Calculated properties

cubic InP [F-43m, no. 216], Ag incorporated on the In sublattice, charge -2, atom: P with 1 Ag at 2.47 Å and 3 In at 2.52 Å, 2.5 Å from the defect by HSE06 ΔSCF on r2SCAN geometries (remark: such values missed their lab check, which had only other elements; one k-point can split like atoms by about 0.3 eV) → core-level P 2p binding-energy shift (relative to the perfect crystal) -0.89 eV